DFT results

Calculations on VCoSi (F-43m) (+0.8% biaxial strain in the (001) plane) with r2SCAN yield a lowest zone-centre optic mode frequency (negative when imaginary) of 300.8 1/cm, a mean phonon thermal conductivity κph at a temperature of 300 K of 56.62 W/mK, a κph(300 K) perpendicular to the c axis of 55.70 W/mK, a κL,c(300 K) of 58.45 W/mK and a direction-averaged lattice contribution to the thermal conductivity at 300 K with every element isotopically pure of 57.49 W/mK. Calculations on ordered In0.25Al0.75P0.75As0.25 (P3m1) with HSE06 yield a lowest zone-centre optic mode frequency (negative when imaginary) of 58.99 1/cm.